Relaxed structures from a DFT study of interstitial Li at the Si core of the basal 30° Shockley partial in SiC (P63mc)

They can include metastable forms and reference structures, such as a clean host or a free molecule. Learned potentials proposed many of the starting structures, and made any amorphous part.

The defect in the dipole's cell (C448LiSi448, charge +1), relaxed in r2SCAN:
897
Lattice="19.1785 -20.1684 -0.681 18.2296 20.1684 0.7312 0 0 12.3107" pbc="T T T"
Si 11.867 0.265 0.046
Si 20.803 -2.195 0.127
Si 26.229 -2.084 0.133
C 15.394 -0.33 0.087
C 17.27 -17.957 0.192
Si 20.835 -17.334 0.196
C 20.887 -15.443 0.249
C 20.895 -5.354 0.241
Si 24.424 -4.76 0.204
Si 19.097 -4.729 0.229
C 19.046 -2.834 0.157
C 24.431 -2.809 0.184
Si 15.488 -2.218 0.193
C 15.552 -15.434 0.286
Si 19.113 -14.81 0.26
C 19.14 -12.914 0.291
C 24.501 -12.928 0.314
Si 15.584 -12.288 0.325
Si 20.924 -12.293 0.292
C 15.592 -10.404 0.325
C 20.931 -10.399 0.303
Si 17.367 -9.773 0.302
Si 22.711 -9.769 0.324
C 17.361 -7.88 0.284
C 22.704 -7.862 0.317
Si 15.58 -7.261 0.299
Si 20.913 -7.248 0.284
C 15.561 -5.376 0.272
Si 13.779 -4.756 0.312
C 13.741 -2.863 0.276
Si 10.249 -2.318 0.337
C 13.805 -12.903 0.364
C 10.257 -10.389 0.427
C 26.288 -10.405 0.385
Si 12.036 -9.773 0.376
C 12.033 -7.892 0.356
Si 10.252 -7.285 0.417
Si 26.285 -7.222 0.394
C 10.249 -5.413 0.421
C 26.276 -5.289 0.367
Si 28.072 -9.774 0.451
C 28.068 -7.856 0.478
Si 8.478 -4.785 0.496
Si 29.915 -4.701 0.536
C 8.486 -2.906 0.535
C 31.682 -5.353 0.596
C 29.94 -2.803 0.606
Si 8.666 0.247 0.592
C 3.22 -2.845 0.666
Si 4.998 -2.222 0.65
Si 31.761 -2.19 0.692
C 5.073 -0.328 0.749
C 31.882 -0.297 0.838
Si 3.325 0.312 0.777
Si 35.424 0.321 0.838
Si 30.149 0.348 0.911
C 3.425 2.202 0.874
Si 7.05 2.786 0.938
C 8.847 2.114 0.989
C 30.203 2.244 1.026
Si 33.742 2.846 0.962
C 7.09 4.684 0.996
Si 5.303 5.335 0.964
Si 7.112 7.856 1.041
Si 28.484 2.98 1.142
Si 10.698 5.295 1.122
Si 32.018 5.376 1.069
C 10.691 7.211 1.124
C 28.491 4.832 1.163
Si 26.711 5.425 1.24
C 26.708 7.3 1.231
Si 12.474 7.849 1.206
Si 28.488 7.907 1.172
C 12.467 9.751 1.215
Si 24.926 10.401 1.228
C 24.929 12.281 1.223
Si 12.479 12.918 1.247
C 24.999 2.254 1.316
C 12.498 4.683 1.259
C 23.182 4.754 1.322
Si 16.077 5.349 1.328
Si 21.403 5.375 1.342
C 16.053 7.245 1.284
C 21.384 7.265 1.309
Si 17.828 7.876 1.304
Si 23.154 7.899 1.284
C 17.819 9.765 1.292
C 23.15 9.777 1.266
Si 14.252 10.387 1.262
Si 19.598 10.399 1.292
C 14.257 12.289 1.282
C 19.605 12.292 1.3
Si 17.83 12.915 1.308
Si 23.159 12.909 1.27
C 17.855 14.804 1.34
C 23.174 14.792 1.301
Si 16.086 15.438 1.339
Si 21.411 15.431 1.337
Si 25.074 0.362 1.439
C 14.34 2.189 1.422
C 19.706 2.217 1.428
Si 12.523 2.785 1.354
Si 17.916 2.839 1.427
Si 23.222 2.87 1.371
C 17.866 4.726 1.358
C 16.134 17.333 1.401
Si 17.925 17.964 1.418
C 23.339 -0.284 1.525
Si 19.802 0.324 1.534
C 18.003 19.859 1.496
C 18.058 -0.321 1.575
Si 14.45 0.298 1.6
C 19.931 -17.959 1.72
Si 18.168 -17.329 1.739
C 16.391 -2.846 1.732
C 21.713 -2.821 1.694
Si 18.144 -2.208 1.686
Si 23.448 -2.146 1.684
C 12.662 -0.352 1.694
C 18.215 -15.44 1.793
Si 16.447 -14.805 1.824
Si 21.792 -14.817 1.797
C 21.818 -12.917 1.828
Si 18.251 -12.291 1.834
C 18.259 -10.402 1.84
Si 20.036 -9.771 1.838
C 14.694 -7.881 1.847
C 20.029 -7.872 1.825
Si 18.244 -7.254 1.816
C 18.223 -5.365 1.78
C 23.586 -5.329 1.818
Si 16.437 -4.739 1.792
Si 21.771 -4.717 1.775
Li 25.396 -3.531 1.752
C 27.207 -2.728 1.832
Si 12.826 -2.234 1.807
C 16.471 -12.913 1.855
Si 12.924 -12.273 1.914
Si 23.606 -12.298 1.851
C 12.927 -10.397 1.906
C 23.609 -10.398 1.869
Si 14.701 -9.771 1.867
Si 25.393 -9.768 1.914
C 25.387 -7.85 1.922
Si 12.912 -7.266 1.883
Si 23.596 -7.242 1.862
C 12.893 -5.379 1.867
Si 11.112 -4.758 1.944
Si 27.279 -4.715 1.917
Si 9.364 -9.773 1.975
C 9.362 -7.898 1.962
Si 7.589 -7.275 2.022
Si 28.981 -7.248 2.036
C 7.598 -5.4 2.045
C 11.066 -2.832 1.951
C 29.018 -5.339 2.055
Si 5.838 -4.75 2.105
Si 7.665 -2.259 2.117
Si 29.065 -2.156 2.15
Si 32.59 -4.723 2.161
C 5.876 -2.856 2.164
C 32.635 -2.826 2.229
Si 2.349 -2.209 2.216
C 7.826 -0.367 2.195
Si 34.437 -2.2 2.267
C 2.42 -0.314 2.294
Si 0.668 0.318 2.316
Si 6.025 0.286 2.277
Si 27.642 0.563 2.345
C 34.522 -0.306 2.366
Si 32.767 0.331 2.403
C 6.125 2.174 2.445
Si 4.344 2.818 2.43
C 29.274 -0.293 2.456
C 32.846 2.22 2.496
C 4.394 4.712 2.488
Si 9.78 2.726 2.62
Si 31.095 2.864 2.567
C 9.791 4.645 2.626
C 31.126 4.751 2.615
Si 8.001 5.306 2.559
C 8.008 7.221 2.585
C 27.622 2.375 2.705
Si 29.372 5.422 2.695
C 29.377 7.298 2.703
Si 9.794 7.845 2.653
C 9.789 9.754 2.68
Si 11.575 10.384 2.746
Si 25.853 2.925 2.825
C 25.828 4.794 2.798
Si 13.395 5.328 2.8
Si 24.054 5.401 2.845
C 13.376 7.23 2.76
C 24.043 7.284 2.821
Si 15.155 7.864 2.811
Si 20.494 7.886 2.846
Si 25.818 7.906 2.777
C 15.145 9.758 2.807
C 20.486 9.771 2.83
C 25.815 9.779 2.759
Si 16.928 10.393 2.829
Si 22.263 10.404 2.809
C 11.579 12.292 2.773
C 16.934 12.29 2.843
C 22.268 12.291 2.811
Si 15.157 12.913 2.831
Si 20.497 12.915 2.839
C 11.607 2.135 2.896
C 22.356 2.234 2.931
Si 15.238 2.824 2.95
C 15.191 4.713 2.867
C 20.527 4.737 2.893
Si 18.744 5.362 2.89
C 18.721 7.255 2.85
C 15.182 14.806 2.863
C 20.518 14.801 2.87
Si 18.752 15.436 2.888
C 18.796 17.329 2.946
C 26.059 -0.234 2.995
C 17.037 2.206 2.975
Si 20.574 2.852 2.953
C 15.403 -0.334 3.131
C 20.697 -0.31 3.094
Si 17.147 0.312 3.089
Si 22.439 0.345 3.051
C 19.045 -2.834 3.24
Si 20.802 -2.194 3.218
C 17.27 -17.957 3.269
Si 20.837 -17.334 3.271
C 20.888 -15.443 3.326
Si 19.114 -14.81 3.337
C 15.561 -5.376 3.346
C 20.894 -5.354 3.321
Si 19.097 -4.729 3.308
C 13.741 -2.867 3.333
C 24.452 -2.79 3.274
Si 15.488 -2.222 3.258
Si 26.278 -2.07 3.342
Si 11.79 0.254 3.295
C 15.553 -15.434 3.362
C 13.806 -12.903 3.441
C 19.14 -12.914 3.368
C 24.499 -12.925 3.392
Si 15.585 -12.288 3.401
Si 20.924 -12.293 3.369
C 15.592 -10.404 3.4
C 20.931 -10.399 3.38
Si 17.367 -9.773 3.379
Si 22.711 -9.77 3.401
C 12.033 -7.892 3.433
C 17.361 -7.88 3.36
C 22.704 -7.864 3.396
Si 15.58 -7.261 3.376
Si 20.913 -7.248 3.362
C 26.284 -5.297 3.434
Si 13.78 -4.758 3.384
Si 24.444 -4.738 3.42
C 10.256 -10.388 3.505
C 26.288 -10.405 3.463
Si 12.036 -9.773 3.452
Si 28.073 -9.775 3.53
Si 10.252 -7.286 3.485
Si 26.287 -7.225 3.471
C 10.247 -5.416 3.492
C 28.069 -7.858 3.555
Si 8.475 -4.79 3.584
Si 29.914 -4.702 3.64
C 8.474 -2.917 3.646
Si 10.228 -2.317 3.598
C 31.682 -5.353 3.678
C 3.22 -2.844 3.738
C 29.94 -2.805 3.698
Si 5 -2.222 3.72
Si 31.757 -2.185 3.777
C 5.082 -0.327 3.792
Si 3.329 0.311 3.834
Si 8.593 0.261 3.841
C 31.862 -0.293 3.934
Si 35.426 0.322 3.916
C 3.428 2.201 3.948
Si 30.107 0.356 4.007
Si 7.036 2.801 4.023
Si 33.742 2.847 4.039
Si 5.3 5.34 4.043
C 8.812 2.138 4.086
C 30.206 2.242 4.11
C 7.082 4.694 4.075
Si 32.02 5.376 4.147
Si 7.111 7.855 4.119
C 10.217 -0.507 4.16
Si 28.477 2.933 4.23
C 28.487 4.806 4.245
Si 10.7 5.295 4.197
C 10.691 7.211 4.201
C 12.503 4.688 4.33
Si 26.713 5.419 4.319
C 26.71 7.297 4.309
Si 12.475 7.849 4.284
Si 28.487 7.91 4.25
C 12.467 9.75 4.295
C 23.15 9.778 4.343
Si 14.252 10.387 4.34
Si 24.927 10.402 4.305
C 24.929 12.282 4.3
Si 12.479 12.918 4.328
Si 23.159 12.91 4.345
C 24.997 2.267 4.39
Si 12.536 2.795 4.426
Si 23.222 2.873 4.448
C 17.864 4.725 4.437
C 23.182 4.757 4.399
Si 16.075 5.348 4.406
Si 21.403 5.376 4.42
C 16.052 7.244 4.362
C 21.384 7.266 4.387
Si 17.828 7.876 4.382
Si 23.154 7.899 4.361
C 17.819 9.765 4.37
Si 19.598 10.399 4.37
C 14.257 12.289 4.361
C 19.605 12.292 4.378
Si 17.83 12.914 4.387
C 17.855 14.804 4.418
C 23.175 14.792 4.374
Si 16.086 15.437 4.418
Si 21.411 15.431 4.412
Si 25.109 0.382 4.504
C 14.357 2.191 4.494
C 19.703 2.216 4.507
Si 17.913 2.837 4.505
C 16.135 17.333 4.478
Si 17.926 17.964 4.495
C 23.363 -0.288 4.586
Si 19.792 0.323 4.615
C 18.004 19.859 4.575
C 18.04 -0.32 4.655
Si 14.535 0.297 4.662
C 19.934 -17.961 4.798
Si 18.169 -17.33 4.817
C 16.38 -2.843 4.811
C 21.734 -2.821 4.769
Si 18.137 -2.208 4.765
Si 23.5 -2.168 4.77
C 12.847 -0.367 4.751
C 18.216 -15.44 4.871
Si 16.447 -14.805 4.902
Si 21.789 -14.814 4.876
C 16.47 -12.912 4.932
C 21.817 -12.915 4.906
Si 18.251 -12.291 4.912
Si 23.605 -12.299 4.929
C 18.258 -10.402 4.917
C 23.609 -10.398 4.948
Si 14.706 -9.777 4.944
Si 20.036 -9.771 4.916
C 14.704 -7.894 4.924
C 20.027 -7.873 4.902
Si 18.242 -7.254 4.894
Si 23.592 -7.252 4.946
C 12.927 -5.419 4.944
C 18.22 -5.365 4.858
C 23.564 -5.353 4.922
Si 16.431 -4.738 4.871
Si 21.766 -4.718 4.858
C 27.211 -2.727 4.915
Si 12.871 -2.261 4.881
Si 12.924 -12.273 4.991
C 12.928 -10.396 4.984
Si 25.394 -9.767 4.993
C 9.365 -7.89 5.04
C 25.387 -7.85 5
Si 12.928 -7.286 4.961
Si 11.152 -4.838 5.018
Si 27.196 -4.658 4.991
C 11.166 -3.008 5.02
Si 9.365 -9.769 5.053
Si 7.588 -7.277 5.101
Si 28.969 -7.23 5.115
C 7.59 -5.405 5.125
C 28.976 -5.322 5.132
Si 5.829 -4.756 5.184
Si 32.592 -4.724 5.241
C 5.843 -2.87 5.243
Si 7.601 -2.251 5.199
Si 29.038 -2.143 5.233
C 32.64 -2.828 5.305
Si 2.356 -2.209 5.294
Si 34.439 -2.201 5.344
C 7.614 -0.358 5.296
C 2.438 -0.314 5.37
C 34.529 -0.306 5.441
Si 0.677 0.317 5.394
Si 5.928 0.302 5.369
C 29.165 -0.261 5.518
Si 32.778 0.333 5.472
C 6.101 2.188 5.525
Si 4.333 2.83 5.51
C 32.85 2.221 5.573
Si 31.099 2.866 5.641
C 4.388 4.72 5.566
Si 8.003 5.307 5.636
Si 9.799 2.738 5.687
C 9.797 4.652 5.702
C 31.127 4.753 5.691
C 8.008 7.221 5.663
Si 9.794 7.845 5.731
C 27.591 2.374 5.778
Si 29.373 5.424 5.763
C 13.375 7.227 5.84
C 29.378 7.299 5.778
C 9.788 9.753 5.758
C 25.816 9.781 5.836
Si 11.572 10.388 5.824
C 10.244 -0.516 5.899
Si 25.839 2.935 5.9
C 15.189 4.712 5.948
C 25.822 4.801 5.877
Si 13.393 5.324 5.881
Si 24.051 5.404 5.923
C 18.722 7.255 5.928
C 24.042 7.286 5.898
Si 15.155 7.864 5.889
Si 20.494 7.886 5.924
Si 25.818 7.907 5.854
C 15.145 9.757 5.885
C 20.487 9.771 5.908
Si 16.927 10.393 5.907
Si 22.263 10.404 5.887
C 11.571 12.299 5.851
C 16.934 12.29 5.921
C 22.269 12.292 5.889
Si 15.157 12.913 5.91
Si 20.497 12.916 5.917
C 15.183 14.806 5.941
C 20.519 14.802 5.948
C 25.948 -0.284 6.046
C 11.638 2.154 5.956
C 22.359 2.231 6.007
Si 15.234 2.823 6.031
Si 20.576 2.85 6.029
C 20.528 4.737 5.97
Si 18.745 5.362 5.967
Si 18.753 15.436 5.966
C 18.799 17.331 6.024
Si 22.453 0.34 6.115
Si 27.592 0.557 6.142
C 17.035 2.206 6.057
C 15.394 -0.33 6.243
C 20.706 -0.311 6.165
Si 11.867 0.265 6.202
Si 17.142 0.313 6.187
C 17.27 -17.957 6.347
C 19.05 -2.834 6.314
C 24.433 -2.802 6.341
Si 15.488 -2.218 6.349
Si 20.812 -2.197 6.289
Si 20.835 -17.334 6.351
C 15.553 -15.434 6.441
C 20.887 -15.443 6.404
Si 19.113 -14.81 6.415
C 19.14 -12.915 6.446
Si 20.924 -12.294 6.447
C 17.36 -7.88 6.439
Si 20.912 -7.249 6.44
C 15.56 -5.376 6.426
C 20.889 -5.356 6.4
Si 19.096 -4.729 6.386
Si 24.474 -4.698 6.445
C 13.74 -2.863 6.431
Si 26.21 -2.133 6.364
C 13.805 -12.903 6.519
C 24.502 -12.928 6.469
Si 15.584 -12.288 6.48
C 15.591 -10.404 6.48
C 20.93 -10.401 6.458
C 26.288 -10.405 6.541
Si 12.036 -9.773 6.531
Si 17.367 -9.773 6.457
Si 22.71 -9.772 6.481
C 12.033 -7.892 6.511
C 22.701 -7.869 6.476
Si 15.579 -7.261 6.454
Si 26.287 -7.217 6.55
C 26.28 -5.3 6.516
Si 13.778 -4.756 6.466
Si 10.248 -2.318 6.492
C 10.257 -10.389 6.582
Si 28.072 -9.772 6.607
C 28.067 -7.856 6.634
Si 10.252 -7.285 6.573
C 10.249 -5.413 6.577
Si 8.478 -4.785 6.651
Si 29.902 -4.699 6.704
C 8.486 -2.906 6.691
Si 8.666 0.247 6.747
C 31.676 -5.351 6.754
C 3.22 -2.845 6.822
C 29.946 -2.802 6.764
Si 4.998 -2.222 6.806
Si 31.762 -2.19 6.848
C 5.073 -0.328 6.904
Si 3.325 0.311 6.933
C 31.882 -0.296 6.993
Si 35.424 0.321 6.993
C 3.425 2.202 7.029
Si 30.147 0.348 7.067
C 8.847 2.114 7.145
Si 7.05 2.785 7.093
Si 33.742 2.846 7.117
Si 5.303 5.335 7.12
C 30.203 2.244 7.181
C 7.09 4.684 7.152
Si 32.018 5.376 7.225
Si 7.112 7.856 7.196
Si 28.482 2.976 7.297
C 28.491 4.829 7.318
Si 10.698 5.295 7.278
C 10.69 7.211 7.28
Si 28.488 7.907 7.328
C 12.497 4.683 7.414
Si 26.711 5.425 7.395
C 16.053 7.245 7.439
C 26.709 7.3 7.387
Si 12.474 7.851 7.362
Si 23.154 7.899 7.44
C 12.466 9.753 7.372
C 17.819 9.765 7.448
C 23.15 9.777 7.421
Si 14.251 10.388 7.418
Si 19.598 10.399 7.448
Si 24.927 10.401 7.383
C 14.255 12.29 7.438
C 24.929 12.281 7.378
Si 12.476 12.921 7.405
Si 23.159 12.909 7.425
C 24.998 2.254 7.47
Si 12.523 2.785 7.509
Si 23.222 2.869 7.526
C 17.866 4.726 7.514
C 23.182 4.754 7.477
Si 16.077 5.349 7.483
Si 21.404 5.375 7.498
C 21.384 7.265 7.465
Si 17.829 7.876 7.46
C 19.605 12.292 7.455
Si 17.83 12.915 7.464
C 17.855 14.804 7.496
C 23.174 14.792 7.456
Si 16.086 15.438 7.496
Si 21.411 15.431 7.493
Si 25.072 0.358 7.59
C 14.34 2.189 7.578
C 19.706 2.216 7.583
Si 17.916 2.838 7.582
C 16.135 17.333 7.556
Si 17.925 17.964 7.573
C 18.058 -0.321 7.73
C 23.342 -0.296 7.681
Si 19.803 0.323 7.689
C 18.004 19.859 7.651
C 21.728 -2.823 7.85
Si 18.145 -2.209 7.841
Si 23.495 -2.178 7.843
C 12.662 -0.352 7.85
Si 14.45 0.299 7.756
C 19.931 -17.96 7.876
Si 18.168 -17.329 7.895
C 18.215 -15.44 7.949
C 18.22 -5.366 7.935
Si 16.435 -4.739 7.947
Si 21.775 -4.719 7.929
C 16.392 -2.846 7.887
Si 16.447 -14.805 7.979
Si 21.792 -14.818 7.953
C 16.47 -12.913 8.01
C 21.818 -12.918 7.984
Si 18.25 -12.292 7.99
Si 23.606 -12.3 8.006
C 18.258 -10.403 7.995
C 23.61 -10.401 8.024
Si 14.701 -9.771 8.022
Si 20.035 -9.772 7.993
C 14.694 -7.881 8.002
C 20.026 -7.875 7.979
Si 12.912 -7.266 8.038
Si 18.242 -7.255 7.971
Si 23.595 -7.238 8.016
C 12.893 -5.379 8.022
C 23.577 -5.339 7.973
C 27.209 -2.721 7.97
Si 12.826 -2.234 7.963
Si 12.924 -12.274 8.069
C 12.927 -10.397 8.062
Si 9.364 -9.773 8.13
Si 25.393 -9.765 8.07
C 9.362 -7.898 8.117
C 25.386 -7.849 8.076
Si 11.112 -4.758 8.099
Si 27.195 -4.655 8.061
C 11.066 -2.832 8.106
Si 7.589 -7.275 8.177
Si 28.969 -7.227 8.191
C 7.598 -5.4 8.2
C 28.976 -5.318 8.209
Si 5.838 -4.75 8.261
Si 32.587 -4.723 8.317
C 5.876 -2.856 8.319
Si 7.665 -2.259 8.273
Si 29.058 -2.156 8.301
C 32.637 -2.826 8.384
Si 2.349 -2.209 8.371
Si 34.437 -2.2 8.423
C 7.826 -0.367 8.351
C 2.42 -0.314 8.449
Si 6.025 0.286 8.432
C 34.523 -0.306 8.521
Si 0.668 0.318 8.472
Si 27.637 0.554 8.502
C 29.275 -0.291 8.611
Si 32.767 0.332 8.558
C 6.125 2.174 8.6
Si 4.344 2.818 8.585
C 4.394 4.712 8.643
C 32.846 2.22 8.651
Si 31.095 2.864 8.721
Si 8.001 5.307 8.715
C 8.008 7.221 8.74
Si 9.78 2.725 8.775
C 9.791 4.645 8.781
C 31.126 4.752 8.77
Si 29.372 5.422 8.849
Si 9.793 7.846 8.809
C 9.788 9.754 8.836
C 27.62 2.371 8.86
C 13.376 7.23 8.916
C 29.377 7.297 8.858
Si 25.818 7.906 8.932
C 25.815 9.779 8.914
Si 11.571 10.39 8.902
C 11.57 12.3 8.928
Si 25.853 2.924 8.978
C 15.191 4.713 9.023
C 20.527 4.737 9.049
C 25.828 4.794 8.952
Si 13.395 5.328 8.955
Si 18.745 5.362 9.045
Si 24.054 5.401 8.999
C 18.722 7.255 9.005
C 24.043 7.284 8.976
Si 15.155 7.865 8.966
Si 20.494 7.886 9.001
C 15.145 9.758 8.962
C 20.487 9.771 8.985
Si 16.927 10.394 8.984
Si 22.263 10.404 8.965
C 16.933 12.291 8.998
C 22.268 12.291 8.966
Si 15.156 12.914 8.987
Si 20.497 12.915 8.995
C 15.181 14.807 9.019
C 20.518 14.801 9.026
Si 18.752 15.436 9.044
C 26.053 -0.245 9.143
C 11.607 2.135 9.052
C 17.037 2.206 9.13
C 22.356 2.231 9.085
Si 15.238 2.824 9.105
Si 20.574 2.85 9.107
C 18.796 17.33 9.102
C 20.698 -0.311 9.248
Si 17.146 0.312 9.243
Si 22.441 0.339 9.199
C 15.402 -0.334 9.287
C 17.27 -17.957 9.425
Si 20.837 -17.334 9.427
C 19.048 -2.834 9.394
C 24.448 -2.789 9.417
Si 15.488 -2.222 9.413
Si 20.808 -2.197 9.365
Si 26.236 -2.112 9.423
C 15.553 -15.434 9.518
C 20.888 -15.443 9.482
Si 19.113 -14.811 9.492
C 19.14 -12.915 9.524
C 24.5 -12.925 9.547
Si 20.923 -12.294 9.524
C 20.929 -10.402 9.535
Si 17.367 -9.774 9.534
C 17.36 -7.88 9.516
C 22.699 -7.872 9.545
Si 15.58 -7.262 9.531
Si 20.911 -7.25 9.515
C 15.561 -5.376 9.501
C 20.887 -5.357 9.471
Si 13.78 -4.758 9.539
Si 19.095 -4.73 9.461
Si 24.479 -4.692 9.495
C 13.741 -2.867 9.488
Si 11.79 0.254 9.451
C 13.806 -12.903 9.597
Si 15.585 -12.288 9.556
C 15.591 -10.404 9.555
C 26.288 -10.405 9.618
Si 12.036 -9.773 9.607
Si 22.71 -9.774 9.554
C 12.033 -7.892 9.589
Si 10.252 -7.286 9.641
Si 26.287 -7.216 9.624
C 10.247 -5.416 9.647
C 26.281 -5.299 9.592
C 10.256 -10.388 9.66
Si 28.072 -9.772 9.684
C 28.067 -7.856 9.71
Si 8.476 -4.79 9.74
C 31.674 -5.351 9.832
Si 29.9 -4.7 9.782
C 8.474 -2.917 9.802
C 29.942 -2.803 9.849
Si 10.228 -2.317 9.753
C 3.22 -2.844 9.893
Si 5 -2.222 9.875
Si 31.756 -2.186 9.93
C 5.082 -0.327 9.947
Si 3.329 0.311 9.99
Si 8.593 0.262 9.996
C 31.862 -0.293 10.089
Si 35.426 0.322 10.071
C 3.428 2.201 10.104
Si 30.107 0.357 10.159
C 8.812 2.138 10.241
Si 7.036 2.801 10.179
Si 33.742 2.847 10.194
C 7.082 4.694 10.231
Si 5.3 5.34 10.198
C 10.217 -0.507 10.315
C 30.206 2.242 10.265
Si 32.019 5.376 10.302
Si 7.111 7.856 10.274
Si 28.477 2.934 10.382
C 28.487 4.806 10.399
Si 10.7 5.295 10.352
C 10.691 7.211 10.356
Si 12.474 7.85 10.439
Si 28.487 7.909 10.405
C 12.466 9.753 10.45
C 24.997 2.267 10.543
C 12.503 4.688 10.485
Si 26.713 5.419 10.473
C 16.052 7.245 10.517
C 21.384 7.266 10.542
C 26.71 7.297 10.464
Si 17.828 7.876 10.537
Si 23.154 7.899 10.517
C 17.819 9.765 10.525
C 23.15 9.778 10.498
Si 14.251 10.388 10.495
Si 19.598 10.399 10.526
Si 24.927 10.402 10.46
C 14.254 12.29 10.516
C 19.605 12.292 10.533
C 24.929 12.282 10.455
Si 12.476 12.921 10.482
Si 17.83 12.914 10.542
Si 23.159 12.91 10.501
C 23.175 14.792 10.529
Si 25.108 0.383 10.642
C 14.357 2.191 10.65
Si 12.536 2.795 10.581
Si 23.222 2.873 10.6
C 17.864 4.725 10.592
C 23.182 4.756 10.554
Si 16.075 5.348 10.561
Si 21.403 5.376 10.574
C 17.855 14.804 10.573
Si 16.086 15.438 10.572
Si 21.411 15.431 10.568
C 16.135 17.333 10.634
C 23.363 -0.288 10.742
C 19.703 2.216 10.662
Si 17.913 2.837 10.66
Si 17.926 17.964 10.651
C 18.004 19.859 10.73
C 18.039 -0.32 10.81
Si 14.535 0.297 10.818
Si 19.792 0.323 10.768
C 21.732 -2.822 10.925
Si 18.136 -2.208 10.918
Si 23.496 -2.17 10.907
C 12.847 -0.367 10.906
C 19.934 -17.961 10.953
Si 18.169 -17.33 10.972
C 18.216 -15.44 11.027
Si 21.789 -14.814 11.031
Si 18.242 -7.254 11.049
C 18.219 -5.365 11.013
C 23.558 -5.357 11.011
Si 16.431 -4.738 11.026
Si 21.762 -4.719 10.998
C 16.38 -2.843 10.966
C 27.21 -2.727 11.034
Si 12.872 -2.261 11.036
Si 16.447 -14.805 11.057
C 16.47 -12.912 11.088
C 21.817 -12.915 11.062
Si 12.924 -12.273 11.146
Si 18.251 -12.291 11.067
Si 23.605 -12.298 11.084
C 12.928 -10.396 11.139
C 18.258 -10.402 11.073
C 23.609 -10.397 11.102
Si 14.706 -9.777 11.1
Si 20.035 -9.772 11.071
Si 25.394 -9.766 11.147
C 14.705 -7.894 11.08
C 20.027 -7.873 11.058
Si 12.928 -7.286 11.116
Si 23.589 -7.256 11.081
C 12.927 -5.419 11.1
Si 27.193 -4.655 11.134
Si 9.365 -9.769 11.208
C 9.365 -7.89 11.196
C 25.387 -7.847 11.153
Si 11.152 -4.838 11.173
C 11.167 -3.009 11.176
Si 7.588 -7.277 11.256
Si 28.968 -7.229 11.267
C 7.59 -5.405 11.281
C 28.974 -5.321 11.288
Si 5.829 -4.756 11.339
Si 32.591 -4.724 11.391
C 5.843 -2.87 11.398
Si 7.601 -2.251 11.354
Si 2.356 -2.209 11.449
Si 29.038 -2.143 11.375
C 32.639 -2.828 11.46
Si 34.438 -2.2 11.499
C 7.614 -0.358 11.451
C 2.438 -0.314 11.525
Si 0.677 0.317 11.549
Si 5.929 0.302 11.524
C 34.529 -0.306 11.596
Si 32.778 0.333 11.626
C 29.164 -0.261 11.672
C 6.101 2.188 11.68
C 32.849 2.221 11.729
Si 4.333 2.83 11.665
C 4.388 4.72 11.721
Si 9.799 2.738 11.842
Si 31.099 2.866 11.795
C 31.127 4.753 11.847
Si 8.003 5.308 11.792
C 8.008 7.221 11.818
C 27.593 2.38 11.932
C 9.797 4.652 11.858
Si 29.373 5.425 11.918
C 29.378 7.299 11.933
Si 9.794 7.845 11.886
C 9.788 9.754 11.913
C 25.822 4.8 12.032
Si 13.393 5.324 12.036
C 13.375 7.228 11.994
Si 15.155 7.864 12.044
Si 25.818 7.907 12.009
C 15.145 9.757 12.04
C 25.816 9.781 11.991
Si 11.572 10.389 11.979
Si 22.263 10.404 12.042
C 11.57 12.299 12.006
C 22.269 12.292 12.044
C 10.244 -0.516 12.055
C 11.638 2.154 12.111
Si 25.838 2.935 12.053
C 15.189 4.712 12.104
C 20.528 4.737 12.126
Si 18.745 5.362 12.122
Si 24.051 5.404 12.077
C 18.722 7.255 12.083
C 24.042 7.286 12.054
Si 20.494 7.886 12.079
C 20.487 9.771 12.063
Si 16.927 10.393 12.062
C 16.934 12.29 12.075
Si 15.157 12.913 12.063
Si 20.497 12.916 12.072
C 15.183 14.806 12.095
C 20.519 14.802 12.103
Si 18.753 15.436 12.121
C 25.947 -0.264 12.194
C 17.035 2.206 12.212
C 22.359 2.234 12.161
Si 15.234 2.823 12.186
Si 20.575 2.851 12.184
C 18.799 17.331 12.179
C 20.705 -0.31 12.32
Si 17.142 0.313 12.342
Si 22.45 0.345 12.263
Si 27.598 0.568 12.295
